Calculated properties

Q: What does r2SCAN meta-GGA give for Fe5(PO4)4 (No. 2)?
A: The magnetic moment per atom is 0.00 Bohr magnetons per atom.

Q: What does r2SCAN meta-GGA give for ErZnIn (P63/mmc)?
A: The ΔH_f is -0.52 eV/atom.